indium phosphide (InP) (No. 216), hydrogen interstitial at the In-core 30-degree Shockley partial, Burgers vector 1/6⟨112⟩, line along ⟨110⟩, glide plane (111), core structure: glide set, with its core atoms paired along the line, one defect per 16.7 Å of line | r2SCAN | shortest bond length of H at the dislocation core in the +1 charge state: 1.86 Å | Löwdin atomic charge of H at the dislocation core (defect charge state +1): -0.18 e | distance of the lowest-energy site from the dislocation core centre, charge state +1: 0.8 Å | excess Voronoi volume of its most stable site in the clean dislocation core, for charge state +1: 1.3 %
carbon (C) (No. 227), interstitial hydrogen atom at the Frank partial dislocation bounding an extrinsic stacking fault, Burgers vector 1/3⟨111⟩, line along ⟨110⟩, fault plane (111), core structure: 5/7 ring, with every atom fourfold, one defect per 10.1 Å of line | r2SCAN | d_min(H–X) in bulk, X = any neighboring atom, charge state 0: 1.13 Å | q_Löwdin(H), bulk, defect charge 0: 0.22 e | local magnetic moment of H in the bulk host, charge state 0 (Hirshfeld partitioning): 0.04 Bohr magnetons | bulk defect relaxation volume (q = 0): 5.0 Å3